Calculated properties

SnAg2F6 (P-31m, #162) (at the lattice parameters of Na2SnF6) was studied in DFT (PBEsol) (remark: doubtful), where its static dielectric constant equals 8.
AlTiSr2O6 (Fm-3m, #225) was studied in r2SCAN meta-GGA, where its phonon-limited resistivity at 300 K equals 31 μΩ cm.